{"compound": "clean Ru(0001) surface", "system": "reaction HfCl4 → HfCl3* + Cl* at a full inhibitor layer of butanal (bound by butanal → C4H7O* + ½ H2; 3.8 per nm²), less one molecule per cell,, 1.57 nm² supercell, gas pressure 10 Pa", "method": "transition-state theory on optB88-vdW//r2SCAN+rVV10", "remark": "not checked against measurements; from a constrained structure, not a true saddle; the inhibitors move aside, over an unknown barrier; with estimated vibrations", "kB T² d ln k/dT for the reaction from the adsorbed state at 250 °C [eV]": 0.21, "log10[k(250 °C)/s⁻¹] for the adsorbed precursor state reacting": 11.1, "log10 of the reverse rate constant in s⁻¹ at 250 °C": 6.8, "log10 of the forward rate per site in s⁻¹ at 250 °C, ignoring the reverse reaction": 4.1}
{"compound": "clean Cu(111) surface", "system": "reaction C5H7O2* + NH3 → Hacac + NH2* at a full inhibitor layer of acetylacetone (enol) (bound by Hacac → C5H7O2* + ½ H2; 2.7 per nm²), 1.48 nm² supercell, gas pressure 10 Pa", "method": "transition-state theory on rev-vdW-DF2//r2SCAN+rVV10", "remark": "r2SCAN+rVV10 missed its lab check on layers' densities and losses; includes a rearrangement of the surface; other bonds change too", "kB T² d ln k/dT for the reaction from the adsorbed state at 250 °C [eV]": 0.71, "log10[k(250 °C)/s⁻¹] for the adsorbed precursor state reacting": 6.2}
{"compound": "hydroxylated monoclinic ZrO2(-111), with 4.5 bridging OH per nm²", "system": "reaction O-H* + Ru(tmm)(CO)3 → O-Ru(CO)3(tmm·H)* (Ru(tmm)(CO)3 = tricarbonyl(trimethylenemethane)ruthenium) at a full inhibitor layer of acetylacetone (enol) (bound by Hacac + OH* → C5H7O2* + H2O; 3.0 per nm²), less one molecule per cell,, 1.33 nm² cell, gas at 10 Pa", "method": "transition-state theory on rev-vdW-DF2//r2SCAN+rVV10", "remark": "not checked against measurements; the reference layer relaxed to a lower form; with estimated vibrations", "kB T² d ln k/dT for the reaction from the adsorbed state at 250 °C [eV]": 1.62, "log10[k(250 °C)/s⁻¹] for the adsorbed precursor state reacting": -2.4, "log10 of the reverse rate constant in s⁻¹ at 250 °C": 6.3, "log10 of the forward rate per site in s⁻¹ at 250 °C, ignoring the reverse reaction": -12.1}
{"compound": "amorphous HfO₂ surface with an OH density of 6.7 nm⁻²", "system": "reaction O-H* + Ru(EtCp)2 → O-Ru(EtCp)* + EtCpH (Ru(EtCp)2 = bis(ethylcyclopentadienyl)ruthenium) at a full inhibitor layer of trimethoxy(propyl)silane (bound by Si(nPr)(OMe)3 + H* → SiC5H13O2* + CH4O; 2.5 per nm²), less one molecule per cell,, 1.19 nm² supercell, gas pressure 10 Pa", "method": "transition-state theory on optB88-vdW//r2SCAN+rVV10", "remark": "not checked against measurements; a surface atom is drawn up, over an unknown barrier; an unconfirmed saddle; one patch of a glass that a learned potential made; with estimated vibrations", "kB T² d ln k/dT for the reaction from the adsorbed state at 250 °C [eV]": 2.97, "log10[k(250 °C)/s⁻¹] for the adsorbed precursor state reacting": -16.2, "log10 of the reverse rate constant in s⁻¹ at 250 °C": 7.4, "log10 γ (γ = reaction probability per collision) at 250 °C": -25.0}
{"compound": "clean (100) surface of TiN", "system": "reaction [C4H9S]* + WF6 → F* + [C4H9S]WF5 at a full inhibitor layer of butanethiol (bound by BuSH → C4H9S* + ½ H2; 5.6 per nm²), 1.78 nm² supercell, gas pressure 10 Pa", "method": "transition-state theory on rev-vdW-DF2//r2SCAN+rVV10", "remark": "not checked against measurements; from a constrained structure, not a true saddle; its electronic state is in doubt; the constraint may raise the top; the reference layer relaxed to a lower form; the top may be a constrained point on the way into the layer; with estimated vibrations", "kB T² d ln k/dT for the reaction from the adsorbed state at 400 °C [eV]": 1.99, "log10[k(400 °C)/s⁻¹] for the adsorbed precursor state reacting": -4.0}
{"compound": "bare (001) face of TiSi₂ in the C54 structure (Strukturbericht notation)", "system": "reaction [C6H6N]* + HfCl4 → Cl* + [C6H6N]HfCl3 at a full inhibitor layer of aniline (bound by aniline → C6H6N* + H*; 4.5 per nm²), less one molecule per cell,, 1.57 nm² supercell, gas pressure 10 Pa", "method": "transition-state theory on rev-vdW-DF2//r2SCAN+rVV10", "remark": "not checked against measurements; from a constrained structure, not a true saddle; the products lie above the transition state; the slab has a lower form; with estimated vibrations", "kB T² d ln k/dT for the reaction from the adsorbed state at 250 °C [eV]": 0.53, "log10[k(250 °C)/s⁻¹] for the adsorbed precursor state reacting": 8.0, "log10 γ (γ = reaction probability per collision) at 250 °C": -5.3}
{"compound": "AlN(0001) with θ(NH₂) = 0.75 and θ(NH₃) = 0.25 per top-layer Al atom", "system": "reaction N-H* + Hf(NEtMe)4 → N-Hf(NEtMe)3* + HNEtMe (Hf(NEtMe)4 = tetrakis(ethylmethylamido)hafnium), 1.00 nm² supercell, gas pressure 10 Pa", "method": "transition-state theory on optB88-vdW//r2SCAN+rVV10", "remark": "r2SCAN+rVV10 missed its lab check on sticking probabilities; crowded by its periodic images; the polar slab has an unscreened field", "kB T² d ln k/dT for the reaction from the adsorbed state at 250 °C [eV]": 1.02, "log10[k(250 °C)/s⁻¹] for the adsorbed precursor state reacting": 1.4, "log10 of the reverse rate constant in s⁻¹ at 250 °C": 12.9, "log10 γ (γ = reaction probability per collision) at 250 °C": -6.9}
{"compound": "bare Co(0001)", "system": "reaction EtOH → OEt* + H* (by O-H scission; EtOH = ethanol), 0.84 nm² cell, gas at 10 Pa", "method": "transition-state theory on rev-vdW-DF2//r2SCAN+rVV10", "remark": "this method missed its lab check on sticking probabilities; with estimated vibrations", "kB T² d ln k/dT for the reaction from the adsorbed state at 250 °C [eV]": 0.61, "log10[k(250 °C)/s⁻¹] for the adsorbed precursor state reacting": 6.9, "log10 of the reverse rate constant in s⁻¹ at 250 °C": 0.6, "log10 γ (γ = reaction probability per collision) at 250 °C": -4.1}
{"compound": "fully OH-covered 4H-SiC(0001) with one OH on each top Si site", "system": "reaction OH* + aniline → NHPh* + H2O, 0.98 nm² supercell, gas pressure 10 Pa", "method": "transition-state theory on rev-vdW-DF2//r2SCAN+rVV10", "remark": "this method missed its lab check on sticking probabilities; a higher saddle may lie on the way; an unconfirmed saddle; on the hexagonally stacked one of this polytype's two terraces; with estimated vibrations", "kB T² d ln k/dT for the reaction from the adsorbed state at 250 °C [eV]": 3.25, "log10[k(250 °C)/s⁻¹] for the adsorbed precursor state reacting": -18.6, "log10 of the reverse rate constant in s⁻¹ at 250 °C": -5.5, "log10 γ (γ = reaction probability per collision) at 250 °C": -31.3}
{"compound": "amorphous TiO₂ surface with an OH density of 4.1 nm⁻²", "system": "reaction O-H* + MoCl5 → O-MoCl4* + HCl at a full inhibitor layer of 3-hexyne (bound by hexyne + H* → C6H11*; 2.7 per nm²), less one molecule per cell,, 1.46 nm² supercell, gas pressure 10 Pa", "method": "transition-state theory on optB88-vdW//r2SCAN+rVV10", "remark": "not checked against measurements; an unconfirmed saddle; its electronic state is in doubt; one patch of a glass that a learned potential made; with estimated vibrations", "kB T² d ln k/dT for the reaction from the adsorbed state at 400 °C [eV]": 1.00, "log10[k(400 °C)/s⁻¹] for the adsorbed precursor state reacting": 5.7, "log10 of the reverse rate constant in s⁻¹ at 400 °C": 10.9, "log10 γ (γ = reaction probability per collision) at 400 °C": -1.2}
{"compound": "amorphous Ta₂O₅ surface with an OH density of 4.7 nm⁻²", "system": "reaction O-H* + Hf(OtBu)4 → O-Hf(OtBu)3* + tBuOH (Hf(OtBu)4 = tetrakis(tert-butoxo)hafnium), 1.27 nm² supercell, gas pressure 10 Pa", "method": "transition-state theory on ωB97M-V//r2SCAN+rVV10", "remark": "r2SCAN+rVV10 missed its lab check on sticking probabilities; a higher saddle may lie on the way; a lower path may exist; crowded by its periodic images; one patch of a glass that a learned potential made; the slab has a lower form", "kB T² d ln k/dT for the reaction from the adsorbed state at 250 °C [eV]": 0.19, "log10[k(250 °C)/s⁻¹] for the adsorbed precursor state reacting": 10.0, "log10 of the reverse rate constant in s⁻¹ at 250 °C": 12.3, "log10 γ (γ = reaction probability per collision) at 250 °C": 0.0}
{"compound": "clean Pt(111) surface", "system": "reaction MoCl5 → MoCl4* + Cl* at a full inhibitor layer of bis(dimethylamino)dimethylsilane (bound by SiMe2(NMe2)2 → SiC6H17N2* + ½ H2; 1.2 per nm²), less one molecule per cell,, 1.67 nm² supercell, gas pressure 10 Pa", "method": "transition-state theory on rev-vdW-DF2//r2SCAN+rVV10", "remark": "not checked against measurements; its electronic state is in doubt; with estimated vibrations", "kB T² d ln k/dT for the reaction from the adsorbed state at 400 °C [eV]": 0.31, "log10[k(400 °C)/s⁻¹] for the adsorbed precursor state reacting": 10.9, "log10 of the forward rate per site in s⁻¹ at 400 °C, ignoring the reverse reaction": 4.1}
{"compound": "bare W(110)", "system": "reaction HfI4 → HfI3* + I*, 1.13 nm² cell, gas at 10 Pa", "method": "transition-state theory on rev-vdW-DF2//r2SCAN+rVV10", "remark": "this method missed its lab check on sticking probabilities", "kB T² d ln k/dT for the reaction from the adsorbed state at 250 °C [eV]": 0.22, "log10[k(250 °C)/s⁻¹] for the adsorbed precursor state reacting": 10.1, "log10 of the forward rate per site in s⁻¹ at 250 °C, ignoring the reverse reaction": 3.9}
{"compound": "amorphous SiO₂ surface with an OH density of 4.1 nm⁻²", "system": "reaction [C5H13O2Si]* + Mo(CO)6 → [C5H13O2Si]Mo(CO)5* + CO at a full inhibitor layer of trimethoxy(propyl)silane (bound by Si(nPr)(OMe)3 + H* → SiC5H13O2* + CH4O; 2.8 per nm²), 1.45 nm² supercell, gas pressure 10 Pa", "method": "transition-state theory on r2SCAN+rVV10", "remark": "not checked against measurements; one patch of a glass that a learned potential made; the slab has a lower form; with estimated vibrations", "kB T² d ln k/dT for the reaction from the adsorbed state at 250 °C [eV]": 1.55, "base-10 logarithm of the Arrhenius A factor for reaction from the adsorbed precursor state in s⁻¹ at 250 °C": 12.1, "log10[k(250 °C)/s⁻¹] for the adsorbed precursor state reacting": -2.8, "log10 of the reverse rate constant in s⁻¹ at 250 °C": 9.8, "log10 γ (γ = reaction probability per collision) at 250 °C": -15.8}
{"compound": "amorphous Si3N4 with 4.3 NH2 and 4.3 NH per nm²", "system": "reaction C3H7Cl2Si* + H2 → C3H8Cl2Si + H* at a full inhibitor layer of trichloro(propyl)silane (bound by Si(nPr)Cl3 + H* → SiC3H7Cl2* + HCl; 2.6 per nm²), 1.16 nm² cell, gas at 10 Pa", "method": "transition-state theory on optB88-vdW//r2SCAN+rVV10", "remark": "r2SCAN+rVV10 missed its lab check on layers' densities and losses; a higher saddle may lie on the way; its edge-sharing tetrahedra may be unusually reactive; one patch of a glass that a learned potential made; the slab has a lower form", "kB T² d ln k/dT for the reaction from the adsorbed state at 250 °C [eV]": 2.08, "log10[k(250 °C)/s⁻¹] for the adsorbed precursor state reacting": -10.0, "log10 of the reverse rate constant in s⁻¹ at 250 °C": -1.0, "log10 γ (γ = reaction probability per collision) at 250 °C": -22.8}
{"compound": "a-Si₂N₂O with mixed termination (1.7 NH₂ + 3.4 OH + 3.4 NH per nm²)", "system": "reaction PH2(tBu) → C4H10P* + H* (by P-H scission, with the H going to the surface's N or O, opening one of the surface's Si-N bonds; PH2(tBu) = (tert-butyl)phosphine), 1.18 nm² supercell, gas pressure 10 Pa", "method": "transition-state theory on optB88-vdW//r2SCAN+rVV10", "remark": "r2SCAN+rVV10 missed its lab check on sticking probabilities; its edge-sharing tetrahedra may be unusually reactive; one patch of a glass that a learned potential made; the slab has a lower form", "kB T² d ln k/dT for the reaction from the adsorbed state at 250 °C [eV]": 1.84, "log10[k(250 °C)/s⁻¹] for the adsorbed precursor state reacting": -6.2, "log10 of the reverse rate constant in s⁻¹ at 250 °C": -2.8, "log10 of the forward rate per site in s⁻¹ at 250 °C, ignoring the reverse reaction": -12.8}
{"compound": "amorphous Al₂O₃ surface with an OH density of 7.2 nm⁻²", "system": "reaction [C6H6N]* + Mo(C6H6)2 → [C6H6N]Mo(C6H6)* + C6H6 at a full inhibitor layer of aniline (bound by aniline + OH* → C6H6N* + H2O; 4.5 per nm²), 1.11 nm² supercell, gas pressure 10 Pa", "method": "transition-state theory on HSE06-D3(BJ)//r2SCAN+rVV10", "remark": "not checked against measurements; a higher saddle may lie on the way; from a constrained structure, not a true saddle; one patch of a glass that a learned potential made; the slab has a lower form; with estimated vibrations", "kB T² d ln k/dT for the reaction from the adsorbed state at 250 °C [eV]": 5.59, "log10[k(250 °C)/s⁻¹] for the adsorbed precursor state reacting": -40.4, "log10 of the reverse rate constant in s⁻¹ at 250 °C": -16.6}
{"compound": "hydroxylated hexagonal La₂O₃(0001) (10.0 OH/nm²)", "system": "reaction OH* + aniline → NHPh* + H2O, 1.20 nm² supercell, gas pressure 10 Pa", "method": "transition-state theory on r2SCAN+rVV10", "remark": "this method missed its lab check on sticking probabilities; includes a rearrangement of the surface; the slab has a lower form; the surface has many forms, and lower ones may exist", "kB T² d ln k/dT for the reaction from the adsorbed state at 250 °C [eV]": 0.25, "base-10 logarithm of the Arrhenius A factor for reaction from the adsorbed precursor state in s⁻¹ at 250 °C": 12.6, "log10[k(250 °C)/s⁻¹] for the adsorbed precursor state reacting": 10.2}
{"compound": "bare WC(0001), ending in W", "system": "reaction MoCl5 → MoCl4* + Cl* at a full inhibitor layer of aniline (bound by aniline → C6H6N* + ½ H2; 3.4 per nm²), less one molecule per cell,, 0.88 nm² supercell, gas pressure 10 Pa", "method": "transition-state theory on optB88-vdW//r2SCAN+rVV10", "remark": "not checked against measurements; from a constrained structure, not a true saddle; the true top may be higher; with estimated vibrations", "kB T² d ln k/dT for the reaction from the adsorbed state at 400 °C [eV]": 0.42, "log10[k(400 °C)/s⁻¹] for the adsorbed precursor state reacting": 10.1, "log10 of the reverse rate constant in s⁻¹ at 400 °C": 12.0, "log10 of the forward rate per site in s⁻¹ at 400 °C, ignoring the reverse reaction": 4.1}
{"compound": "Cl-terminated Si(100)-(2×1), one Cl per surface dimer atom", "system": "reaction Cl* + SiMe3(NMe2) → NMe2* + SiMe3Cl (SiMe3(NMe2) = (dimethylamino)trimethylsilane), 1.18 nm² supercell, gas pressure 10 Pa", "method": "transition-state theory on r2SCAN+rVV10", "remark": "this method missed its lab check on sticking probabilities; a higher saddle may lie on the way", "kB T² d ln k/dT for the reaction from the adsorbed state at 250 °C [eV]": 1.91, "base-10 logarithm of the Arrhenius A factor for reaction from the adsorbed precursor state in s⁻¹ at 250 °C": 8.8, "log10[k(250 °C)/s⁻¹] for the adsorbed precursor state reacting": -9.6, "log10 of the reverse rate constant in s⁻¹ at 250 °C": -9.9, "log10 γ (γ = reaction probability per collision) at 250 °C": -23.0}
{"compound": "clean (110) surface of NiAl", "system": "reaction aniline → NHPh* + H* (by N-H scission), 0.92 nm² supercell, gas pressure 10 Pa", "method": "transition-state theory on rev-vdW-DF2//r2SCAN+rVV10", "remark": "this method missed its lab check on sticking probabilities", "kB T² d ln k/dT for the reaction from the adsorbed state at 250 °C [eV]": 0.84, "log10[k(250 °C)/s⁻¹] for the adsorbed precursor state reacting": 5.0, "log10 of the reverse rate constant in s⁻¹ at 250 °C": 6.2, "log10 γ (γ = reaction probability per collision) at 250 °C": -4.1}
{"compound": "bare Mo(110)", "system": "reaction Mo(NtBu)2(NMe2)2 → Mo(NtBu)2(NMe2)* + NMe2* (Mo(NtBu)2(NMe2)2 = bis(tert-butylimido)bis(dimethylamido)molybdenum) at a full inhibitor layer of ethanol (bound by EtOH → C2H5O* + ½ H2; 5.9 per nm²), less one molecule per cell,, 1.54 nm² cell, gas at 10 Pa", "method": "transition-state theory on optB88-vdW//r2SCAN+rVV10", "remark": "not checked against measurements; a lower path may exist; from a constrained structure, not a true saddle; the inhibitors move aside, over an unknown barrier; the reference layer relaxed to a lower form; with estimated vibrations", "kB T² d ln k/dT for the reaction from the adsorbed state at 250 °C [eV]": 2.30, "log10[k(250 °C)/s⁻¹] for the adsorbed precursor state reacting": -13.7, "log10 of the forward rate per site in s⁻¹ at 250 °C, ignoring the reverse reaction": -21.0}
{"compound": "Cu₂O(100) with a bridging OH density of 5.6 nm⁻², as a model of the native oxide on Cu", "system": "reaction O-H* + HfCl4 → O-HfCl3* + HCl at a full inhibitor layer of butylphosphonic acid (bound by BuPO3H2 + OH* → PC4H10O3* + H2O; 5.6 per nm²), less one molecule per cell,, 1.43 nm² supercell, gas pressure 10 Pa", "method": "transition-state theory on optB88-vdW//r2SCAN+rVV10", "remark": "not checked against measurements; from a constrained structure, not a true saddle; the reference layer relaxed to a lower form; the true top may be higher; with estimated vibrations", "kB T² d ln k/dT for the reaction from the adsorbed state at 250 °C [eV]": 1.52, "log10[k(250 °C)/s⁻¹] for the adsorbed precursor state reacting": -2.2, "log10 γ (γ = reaction probability per collision) at 250 °C": -13.1}